Q: What does MS0 give for TaNb₃P₃N (Cm)?
A: The electronic density of states near the Fermi level (within about 0.4 eV) is 0.180 states/eV per atom.

Task: estimate the BEEF-vdW result for Pd₄SiGe (Imma).
Answer: electronic density of states near the Fermi level (within about 0.4 eV) 0.223 states/eV per atom

Task: estimate the r2SCAN result for GeAs (I4mm).
Answer: electronic density of states near the Fermi level (within about 0.4 eV) 0.245 states/eV per atom and highest Gamma-point phonon wavenumber of the calculated cell 240.3 1/cm

Task: estimate the LDA (VWN) result for CuAuAg₄ intermetallic (C2/m).
Answer: electronic density of states near the Fermi level (within about 0.4 eV) 0.266 states/eV per atom

Task: estimate the PBEsol+D3 result for Ca₂SnBi intermetallic (P4/mmm).
Answer: electronic density of states near the Fermi level (within about 0.4 eV) 0.454 states/eV per atom

Q: What does r²SCAN+D3(BJ) give for HfTa2Pt2S10 (C2/m) (-0.75% biaxial strain in the (100) plane)?
A: The electronic density of states near the Fermi level (within about 0.4 eV) is 0.282 states/eV per atom, the E(ε) − E(0) is 0.892 meV/atom and the half-trace of the in-plane stress tensor (compression negative) is -0.996 GPa.

Task: estimate the LDA result for WC-type ZrSe.
Answer: electronic density of states near the Fermi level (within about 0.4 eV) 0.211 states/eV per atom

Task: estimate the TPSS result for A15 Nb₃Rh.
Answer: electronic density of states near the Fermi level (within about 0.4 eV) 0.918 states/eV per atom

Q: What does r²SCAN-L give for Cu4Ag4Ge (I4/mmm)?
A: The electronic density of states near the Fermi level (within about 0.4 eV) is 0.284 states/eV per atom.

Task: estimate the vdW-DF3-opt2 result for VCr3 (Fm-3m).
Answer: electronic density of states near the Fermi level (within about 0.4 eV) 0.604 states/eV per atom and mixing energy relative to V and Cr in the Im-3m structure -68.42 meV/atom

Q: What does r²SCAN+rVV10 give for nickel cobalt sulfide (NiCoS₂) (P-4m2) (uniaxial [100] strain of +1.5%, laterally clamped)?
A: The electronic density of states near the Fermi level (within about 0.4 eV) is 0.675 states/eV per atom, the highest Gamma-point phonon wavenumber of the calculated cell is 340.8 1/cm, the highest spin moment of any atom is 1.876 μB, the E(ε) − E(0) is 1.711 meV/atom and the axial stress under uniaxial loading (tensile positive) is 2.127 GPa.

Task: estimate the PBEsol result for HfTaRh2 (P-1).
Answer: electronic density of states near the Fermi level (within about 0.4 eV) 0.668 states/eV per atom, isotropic shear modulus μ (Hill approximation) 47.42 GPa, Young's modulus E in the Hill approximation 132.4 GPa, highest Gamma-point phonon wavenumber of the calculated cell 211.8 1/cm, isotropic Poisson ratio (VRH) 0.396 and aggregate compressional wave velocity V_P 4.410 km s⁻¹

Task: estimate the PBEsol result for Ga₄Al₂BSb₇ (R3m).
Answer: electronic density of states near the Fermi level (within about 0.4 eV) 0.060 states/eV per atom, isotropic shear modulus μ (Hill approximation) 31.87 GPa, Young's modulus E in the Hill approximation 80.41 GPa, elastic constant C11 100.3 GPa, elastic constant C12 34.90 GPa and elastic constant C13 29.49 GPa

Q: What does MS-B86bl give for indium gallium yttrium antimonide (InGaY₄Sb₆) (Cm)?
A: The electronic density of states near the Fermi level (within about 0.4 eV) is 0.194 states/eV per atom.

Q: What does PBEsol give for CaMgScWO₆ (Cm)?
A: The electronic density of states near the Fermi level (within about 0.4 eV) is 0.424 states/eV per atom, the isotropic shear modulus μ (Hill approximation) is 81.10 GPa, the Young's modulus E in the Hill approximation is 210.6 GPa, the highest Gamma-point phonon wavenumber of the calculated cell is 780.1 1/cm, the alloy formation enthalpy from the C2/m parent compounds Ca₂ScWO₆ and Mg₂ScWO₆ is 13.43 meV/atom and the isotropic Poisson ratio (VRH) is 0.298.

Task: estimate the r2SCAN result for NbIr2 (I41/amd).
Answer: electronic density of states near the Fermi level (within about 0.4 eV) 1.151 states/eV per atom and highest Gamma-point phonon wavenumber of the calculated cell 285.1 1/cm

Task: estimate the WC result for L10 AuPd.
Answer: electronic density of states near the Fermi level (within about 0.4 eV) 0.829 states/eV per atom

Task: estimate the r2SCAN result for Si₂GeC (P-4m2).
Answer: electronic density of states near the Fermi level (within about 0.4 eV) 0.135 states/eV per atom

Q: What does PBEsol give for Ti₄AgZn intermetallic (P4/mmm)?
A: The electronic density of states near the Fermi level (within about 0.4 eV) is 0.832 states/eV per atom.

Task: estimate the SOGGA result for Sc₆Pt₄AlGa intermetallic (C2/m).
Answer: electronic density of states near the Fermi level (within about 0.4 eV) 0.586 states/eV per atom and alloy formation enthalpy from the Immm parent compounds Sc₃Pt₂Al and Sc₃Pt₂Ga 0.914 meV/atom

Q: What does PBEsol give for LuVS4 (C2/c) (on the lattice of LuNbS4)?
A: The electronic density of states near the Fermi level (within about 0.4 eV) is 0.302 states/eV per atom.

Task: estimate the HSE06 result for francium platinum fluoride (FrPtF₆) (R-3m) (remark: doubtful: the cell isn't fully relaxed).
Answer: electronic density of states near the Fermi level (within about 0.4 eV) 0.449 states/eV per atom

Q: What does HISS give for Nb2Se (P4/nmm)?
A: The electronic density of states near the Fermi level (within about 0.4 eV) is 0.440 states/eV per atom.

Task: estimate the HSE06 result for CaAg₄Au intermetallic (R3m).
Answer: electronic density of states near the Fermi level (within about 0.4 eV) 0.320 states/eV per atom, highest Gamma-point phonon wavenumber of the calculated cell 224.1 1/cm and alloy formation enthalpy from the F-43m parent compounds CaAu₅ and CaAg₅ -29.63 meV/atom